Os migration by the vacancy mechanism in Ni2Si (Pnma) (on Ni's site, paired with a vacancy of Ni, axes b < a < c) was studied in optB86b-vdW on r²SCAN geometries (remark: the same calculation in r2SCAN missed its lab check), where its E_a for diffusion at constant c_v equals 1.50 eV. Within optB86b-vdW on r²SCAN geometries, vacancy-mediated Hf diffusion in trigonal Ta2C (P-3m1) (Ta-site substitutional–vacancy pair, vacancy also on the Ta site) (remark: the same calculation in r2SCAN missed its lab check) is found to have an E_a for diffusion at constant c_v of 3.08 eV. Within PBEsol on r²SCAN geometries, vacancy-mediated In diffusion in tetragonal Ru2Al3 (I4/mmm) (Ru-site substitutional–vacancy pair, vacancy also on the Ru site) (remark: the same calculation in r2SCAN missed its lab check; an upper bound) is found to have an E_a for diffusion at constant c_v of 3.01 eV. Ca migration by the vacancy mechanism in IrSi (Pnma) (on Si's site, paired with a vacancy of Si, axes b < a < c) was studied in r²SCAN (remark: this method missed its lab check; the whole cell distorts, so it may depend on the cell's size; may not be converged with the cell's size; an upper bound), where its E_a for diffusion at constant c_v equals 0.39 eV. Vacancy-mediated Be diffusion in cubic TiC (Fm-3m) (C-site substitutional–vacancy pair, vacancy also on the C site) was studied in optB86b-vdW on r²SCAN geometries (remark: the same calculation in r2SCAN missed its lab check), where its E_a for diffusion at constant c_v equals 2.00 eV. Within optB86b-vdW on r²SCAN geometries, vacancy-mediated Li diffusion in hexagonal Ta2AlC (P6_3/mmc) (Al-site substitutional–vacancy pair, vacancy also on the Al site) (remark: the same calculation in r2SCAN missed its lab check) is found to have an E_a for diffusion at constant c_v of 0.96 eV. Vacancy-mediated K diffusion in hexagonal Ti2AlC (P6_3/mmc) (Al-site substitutional–vacancy pair, vacancy also on the Al site) was studied in optB86b-vdW on r²SCAN geometries (remark: the same calculation in r2SCAN missed its lab check; a structure wasn't relaxed in its final electronic state), where its E_a for diffusion at constant c_v equals 0.49 eV. Within r²SCAN, vacancy-mediated Cd diffusion in cubic ScAl (Pm-3m) (Sc-site substitutional–vacancy pair, vacancy also on the Sc site) (remark: this method missed its lab check; the whole cell distorts, so it may depend on the cell's size; an upper bound) is found to have an E_a for diffusion at constant c_v of 1.42 eV. Within RPBE on r²SCAN geometries, vacancy-mediated Ir diffusion in cubic HfC (Fm-3m) (C-site substitutional–vacancy pair, vacancy also on the C site) (remark: the same calculation in r2SCAN missed its lab check) is found to have an E_a for diffusion at constant c_v of 2.73 eV. Within PBEsol on r²SCAN geometries, vacancy-mediated Fe diffusion in cubic AuAl2 (Fm-3m) (Al-site substitutional–vacancy pair, vacancy also on the Al site) (remark: the same calculation in r2SCAN missed its lab check; a lower path may be missing) is found to have an E_a for diffusion at constant c_v of 0.82 eV. Vacancy-mediated Zn diffusion in hexagonal WC (P-6m2) (W-site substitutional–vacancy pair, vacancy also on the W site) was studied in optB86b-vdW on r²SCAN geometries (remark: the same calculation in r2SCAN missed its lab check), where its E_a for diffusion at constant c_v equals 2.62 eV. Within optB86b-vdW on r²SCAN geometries, vacancy-mediated Mo diffusion in cubic Ni3Si (Pm-3m) (Ni-site substitutional–vacancy pair, vacancy also on the Ni site) (remark: the same calculation in r2SCAN missed its lab check; an upper bound) is found to have an E_a for diffusion at constant c_v of 0.71 eV. Within PBEsol on r²SCAN geometries, vacancy-mediated Mo diffusion in cubic RhAl (Pm-3m) (Al-site substitutional–vacancy pair, vacancy also on the Al site) (remark: the same calculation in r2SCAN missed its lab check) is found to have an E_a for diffusion at constant c_v of 2.98 eV. Vacancy-mediated Cr diffusion in tetragonal Ti2CN (I4_1/amd) (ordered-alloy cell, substitutional defect at Ti as a complex with a Ti monovacancy) was studied in r²SCAN (remark: this method missed its lab check), where its E_a for diffusion at constant c_v equals 4.20 eV. Within r²SCAN, Pd migration by the vacancy mechanism in NbSi2 (P6222) (on Nb's site, paired with a vacancy of Nb) (remark: this method missed its lab check; an upper bound) is found to have an E_a for diffusion at constant c_v of 4.50 eV.